Calculated properties

| Formula | System | Functional | Remark | Energy of molecular adsorption, with negative values meaning bound [eV] |
|---|---|---|---|---|
| W(110) (clean surface) | bis(acetylacetonato)dioxomolybdenum adsorbed on a full inhibitor layer of acetic acid (bound by AcOH → C2H3O2* + ½ H2; 7.4 per nm²), 1.48 nm² supercell | rev-vdW-DF2//r²SCAN+rVV10 | not checked against measurements | -0.70 |
| amino-functionalized HfO$_{2}$(001) (monoclinic phase, μ-NH$_{2}$ coverage 3.8/nm², μ-OH coverage 3.8/nm²) | MoOCl4 adsorbed, 1.06 nm² supercell | optB88-vdW//r²SCAN+rVV10 | not checked against measurements; the slab has a lower form | -1.15 |
| clean (100) surface of TiN | Mo(CO)6 adsorbed on a full inhibitor layer of methanethiol (bound by MeSH → CH3S* + ½ H2; 6.2 per nm²), less one molecule per cell,, 1.78 nm² supercell | r²SCAN+rVV10 | not checked against measurements | -0.38 |